{"compound": "Cd3Mg3O8Zn2", "space_group": "P4mm", "method": "DFT-PBEsol", "mean atomic volume [Å³ per atom]": 11}
{"compound": "CuIn4Sb", "space_group": "C2/m", "method": "hybrid DFT (HSE06)", "theoretical band gap [eV]": 0.0}
{"compound": "Au2Cs3I", "space_group": "Immm", "system": "uniaxially strained by -3% along [001]", "method": "hybrid DFT (HSE06)", "cell parameter a [Å]": 5.457, "unit-cell parameter b [Å]": 7.626, "lattice parameter c [Å]": 15.62, "D_calc [g/cm³]": 4.697, "average nearest-neighbor distance ⟨dNN⟩ [Å]": 3.734, "shortest Cs–neighbor distance in the first coordination shell [Å]": 3.710}
{"compound": "cubic zinc peroxide", "system": "+3% (001) biaxial strain", "method": "DFT (r2SCAN)", "strain-induced change in total energy [meV atom⁻¹]": 12.63, "average in-plane stress (σxx + σyy)/2 (tensile > 0) [GPa]": 6.496}